HSE06 predicts that W substituting for Al in aluminium nitride (charge 0, spin 3/2, about Cs symmetry, nucleus: N with 3 Al at 1.87 to 1.89 Å and 1 W at 2.00 Å, 2.0 Å from the atom with the most spin, mean of 2 alike) (remark: the ground state is unsure) has an isotropic ¹⁴N hfcc of -0.41 MHz, an axial part b of the ¹⁴N hyperfine interaction (A∥ = a_iso + 2b) of 1.28 MHz, a C_Q(¹⁴N) of -0.57 MHz, a η_EFG of 0.27, a N↑ − N↓ in the atom's Voronoi cell of 0.122 electrons and a net p-electron spin within the atom's projector augmented-wave sphere of 0.033 electrons.